First-principles data

* SnCl3Br (space group Pmn21), pressure: 2 GPa: HSE06+D3 calculated direct band gap 4.221 eV, hole conductivity effective mass (directional harmonic mean) 1.625 m₀
* C34H44 (space group P-1), pressure: 1 GPa: HSE06+D3 calculated direct band gap 2.147 eV, hole conductivity effective mass (directional harmonic mean) 5.521 m₀
* ordered In0.125Ga0.875Se0.875S0.125 (space group P3m1), under biaxial strain of +3% in the (0001) plane, other dimensions fixed: DFT (LDA) calculated direct band gap 0.228 eV
* C8H20Cu2I2N4S4 (space group P-1), +1.5% isotropic strain within the (010) plane: SOGGA calculated direct band gap 2.036 eV